Calculated properties

With WC, we obtain for TaAu (space group P4/mmm, tetragonal) a density of states within about 0.2 eV of the Fermi level of 0.707 states/eV per atom and a mean Fermi velocity of 6.053 10⁵ m/s. Calculations on C10H6Br2CuI4N2 (space group P-1, triclinic) with optB88-vdW (remark: doubtful: the run may have ended in a false, metastable or unconverged electronic or spin state) yield a largest spin moment on one atom of 0.000 μB. With PBEsol, we obtain for RaNi2Bi2 (space group I4/mmm, tetragonal) a density of states within about 0.2 eV of the Fermi level of 0.649 states/eV per atom. With HSE06, we obtain for CoPdSi (space group P4/nmm, tetragonal) (lattice parameters set to PdPtSi values) a theoretical band gap of 0.0 eV. With LDA, we obtain for CSe2 (space group P42/mnm) (at 2 GPa) a theoretical smallest direct gap of 1.768 eV. Calculations on LuScC3N6 (space group Cm) with mBJ yield an onset of strong absorption (10 per μm) of 3.937 eV, a reflectance at 589 nm of 14.48 %, a refractive index at 589 nm of 2.228, an extinction coefficient at 589 nm of 0.000, a refractive index at 193 nm of 2.107 and an extinction coefficient at 193 nm of 0.990. With r2SCAN-L, we obtain for Rh3Zn2As (space group P-3m1) a density of states within about 0.2 eV of the Fermi level of 0.410 states/eV per atom. With MACE-MPA-0+D3(BJ) (machine-learned potential), we obtain for Cs3AsO4 (space group Imm2, orthorhombic) a lowest optical phonon at the zone centre (negative if imaginary) of 52.14 cm⁻¹. With LDA, we obtain for Cr4Mg (space group I4/m) (on the lattice of Cr4Al) a theoretical band gap of 0.0 eV. Calculations on Sr2CuF8 (space group C2/m, monoclinic) with r2SCAN yield a largest spin moment on one atom of 0.589 μB. With r2SCAN, we obtain for Co2Fe3Ni2 (space group R3m) (remark: doubtful: it includes the strain energy of another functional's geometry) a formation energy of 0.1 eV/atom. With r2SCAN, we obtain for CaMn2As2 (space group P4/nmm, tetragonal) (remark: not the ground state) a magnetic moment of 1.7 μB/atom. Calculations on LuWF6 (space group Fm-3m, cubic) (lattice parameters set to ScWF6 values) with r2SCAN yield a density of states within about 0.2 eV of the Fermi level of 1.590 states/eV per atom, an elastic constant C11 of 357.6 GPa, an elastic constant C12 of 38.80 GPa and an elastic constant C44 of -23.19 GPa. Calculations on PdCdCu3 (space group C2/c, monoclinic) with HSE12 yield a theoretical band gap of 0.0 eV. Calculations on PtN2 (space group Pa-3) (+1.6% biaxial strain in the (001) plane) with PBEsol yield a volume of 9 Å³/atom. With LDA, we obtain for TiMoGe2Si2 (space group F222) a formation energy of -0.4 eV/atom. With PBEsol, we obtain for V2CrMo3Mn6 (space group I4mm, tetragonal) (at 3 gigapascals) a volume of 12 Å³/atom. With r2SCAN, we obtain for PbCdSTe (space group R3m) (-3% biaxial strain in the (0001) plane) an energy relative to the unstrained cell of 14.69 meV/atom and a mean in-plane stress, positive in tension of -2.879 GPa. Calculations on Hf6CoSe2 (space group P-62m, hexagonal) (+0.8% strain applied along the [1-100] axis) with r2SCAN yield a lattice constant a of 7.479 Å, a lattice constant c of 3.484 Å, a density of 12.73 g/cm³, a mean distance to the nearest neighbour of 2.700 Å, a shortest distance from Co to its first shell of neighbours of 2.517 Å and a longest distance from Co to its first shell of neighbours of 2.524 Å. Calculations on antiperovskite Lu3AlC (space group Pm-3m) (on the lattice of Lu3TlC) with PBEsol yield a density of states within about 0.2 eV of the Fermi level of 0.209 states/eV per atom. Calculations on C3H3ClN2O3 (space group P21/m, monoclinic) with rVV10 yield a bulk modulus of 13 GPa. With PET-OMat-S+D3(BJ) (machine-learned potential), we obtain for CaSnS2 (space group Fd-3m) a volume of 24 Å³/atom. With PBEsol, we obtain for In2BiSe (space group Cmmm, orthorhombic) a lattice constant a of 6.017 Å, a lattice constant b of 6.048 Å, a lattice constant c of 5.991 Å, a density of 7.885 g/cm³ and a mean distance to the nearest neighbour of 2.996 Å. With MACE-MPA-0 (machine-learned potential), we obtain for Cd3Ag2Zn (space group Cmmm, orthorhombic) a lowest optical phonon at the zone centre (negative if imaginary) of 43.24 cm⁻¹.